MgZn (P63/mmc), under biaxial strain of +2% in the (0001) plane by PBEsol -> (0001) out-of-plane strain -1.860 %
WRh3 (P63/mmc), under biaxial strain of -2% in the (0001) plane by PBE -> (0001) out-of-plane strain 1.413 %
Y2Sc2InN5 (R3m), under biaxial strain of +1% in the (0001) plane by PBEsol -> (0001) out-of-plane strain -0.539 %
Ti2W2AlC3 (P3m1), under biaxial strain of +0.5% in the (0001) plane by r2SCAN -> (0001) out-of-plane strain -0.330 %